First-principles data

With LAK on r2SCAN geometries, we obtain for an O atom (bonded to 4 Zn; 2.63 Å from the defect) at an O vacancy holding one H (charge -1; as H on metal; the missing O was bonded to 1 In and 2 Ga; nearest metals Ga at 1.6 Å, Ga at 1.8 Å, In at 2.3 Å, Zn at 3.2 Å and Zn at 3.2 Å) in InGaZnO4 (amorphous, low density, 4.75 g/cm³) (remark: such values missed their lab check; a learned potential made the glass; metals trap two of the electrons, and in HSE06 such forms are almost never as stable as charge +1) a ¹⁷O quadrupole coupling constant (C_Q) of 2.72 MHz.